Interstitial F at the Frank partial of interstitial type in Si [Fd3̄m] (Burgers vector 1/3⟨111⟩, line along ⟨110⟩, fault plane (111), core structure: 5/7 ring, with every atom fourfold, one defect per 15.4 Å of line) was studied in HSE06 on r²SCAN geometries (remark: the same calculation in r2SCAN missed its lab check), where its binding energy to the dislocation (positive if they attract, charge +1) equals 1.18 eV and its binding energy to the dislocation (positive if they attract, charge -1) equals 1.14 eV.